DFT results

Formula, Space group, System, experiment, Method, Remark, Result
tetragonal ordered Zr0.5Ti0.5O2, "I-4m2, tetragonal", "neutral Zr-site vacancy (VZr), under +1.6% of biaxial strain in the (001) plane, 30-atom cell", -, RPBE, -, net spin moment of the cell 4 μB; largest spin moment on one atom 1.266 μB
CoB, Pnma, "(001) surface, 5.8 Å film", -, PBE, -, density of states within about 0.2 eV of the Fermi level 0.851 states/eV per atom
cubic PtGa, "P213, cubic", "(001) face, 7.5 Å film", -, PBE, -, density of states within about 0.2 eV of the Fermi level 0.359 states/eV per atom
rhombohedral RbO3Cl, "R3m, rhombohedral", -, -, PBE, -, static permittivity 5.6
ZrRuP, Pnma, "(001) surface, 3.6 Å film", -, r2SCAN+rVV10, -, density of states within about 0.2 eV of the Fermi level 0.574 states/eV per atom
trigonal SnSi2Ge3, "P3m1, trigonal", -, -, LDA, doubtful, density of states within about 0.2 eV of the Fermi level 0.044 states/eV per atom
2H-SnS2, P-3m1, "sheet, 2 layers", "SnS2 (P-3m1): ionisation energy 6.44 eV (single crystal, 300 K, slight surface contamination, possible band bending, XPS)", r2SCAN+D3(BJ), -, ionization energy 7.05 eV
monoclinic ordered InTe0.5Se0.5, "C2/m, monoclinic", "freestanding sheet, 1 layer", -, HSE06@PBE, -, electron affinity 3.51 eV
monoclinic InGa4Al3Sb6As2, "Pm, monoclinic", "neutral Al-site vacancy (VAl) (next to 2 As and 2 Sb), 32-atom cell", -, PBEsol, -, mean outward shift of the defect site's first shell of neighbours -0.291 Å; largest shift of a host atom 0.577 Å
ScBS2O, Cc, -, -, PBE, doubtful: the cell and its end members may not have kept one structure, energy of mixing from ScBO3 and ScBS3 in the R-3c structure 5.773 meV/atom
monoclinic TaWMo2, "P2/m, monoclinic", "substitutional Zr on the Ta site (ZrTa), 25% Zr", -, PBEsol, -, density of states within about 0.4 eV of the Fermi level 0.509 states/eV per atom
hexagonal Sr2PtAgAs2, "P-6m2, hexagonal", "neutral Pt-site vacancy (VPt), 24-atom cell, from the pure elements", -, LAK, doubtful: it includes the strain energy of another functional's geometry, defect formation energy 1.11 eV